Simulation summary

Task: estimate the r²SCAN+rVV10 result for Cu2Sn3ZnO6 in #99.
Answer: formation enthalpy -1.09 eV/atom

Task: estimate the SevenNet-0 (machine-learned potential) result for ScAsSb in #129.
Answer: formation enthalpy -0.60 eV/atom

Task: estimate the r2SCAN result for YGe in F-43m.
Answer: volume 34.6 A^3/atom

Task: estimate the r2SCAN result for BaCu2SnGe in #107 ((001) in-plane biaxial strain of -1.2%).
Answer: lattice constant a 4.446 angstrom, lattice parameter c 10.98 angstrom, density 6.973 g/cm³, average nearest-neighbour interatomic distance 2.699 angstrom, smallest first-neighbour distance of barium 3.407 angstrom and maximum first-shell bond length around barium 4.027 angstrom

Q: What does revTPSS give for Zr2PtNiSi4 in #6?
A: The density of states within about 0.4 eV of the Fermi energy is 0.510 states/eV per atom.

Task: estimate the PBEsol result for SRO (SrRuO3) in #62 (applied [100]–[010] shear of +1.5%).
Answer: density of states within about 0.4 eV of the Fermi energy 0.834 states/eV per atom, energy difference ΔE with respect to the unstrained lattice 0.540 meV atom⁻¹ and τ 0.992 GPa

Task: estimate the PBEsol result for AuAlGeSe4 in #82 (fixed AuAlSiSe4 cell).
Answer: m_h* (harmonic average over directions) 0.215 mₑ, Voigt–Reuss–Hill shear modulus 21.45 GPa, polycrystalline Young's modulus (Hill) 55.81 GPa, c11 63.64 GPa and c12 35.43 GPa

Task: estimate the PBEsol result for Fe7Ge in Fm-3m (on the lattice of Ni7Ge).
Answer: magnetic moment 1.68 μ_B/atom

Task: estimate the PBEsol result for Sn2TiO4 in P42/mbc (+3% biaxial strain in the (001) plane).
Answer: volume 15.9 A^3/atom

Q: What does MS2 give for TaCuGa2 in #123?
A: The formation enthalpy is -0.24 eV/atom.

Task: estimate the r²SCAN+rVV10 result for Sn2ZrSSe5 in #156.
Answer: theoretical direct gap E_g,dir 1.212 eV

Q: What does HSE06 give for SnPbAs2 in #160 (remark: doubtful: it includes the strain energy of another functional's geometry)?
A: The formation enthalpy is 0.12 eV/atom.

Task: estimate the rVV10 result for CoIr4Zn in #123 (remark: without LO-TO splitting).
Answer: top zone-centre optical mode 237 1/cm

Task: estimate the WC result for CsKAu2Cl8 in #5 (applied [010]–[001] shear of +4.5%) (remark: doubtful).
Answer: CBM effective mass 7.13 mₑ

Task: estimate the HISS result for Zr2CoPtCu2Ga2 in P-4m2.
Answer: density of states within about 0.2 eV of the Fermi energy 0.306 states/eV per atom

Q: What does PET-MAD-S 1.6 (machine-learned potential) give for TaNb5P6 in #38?
A: The volume is 15.9 A^3/atom.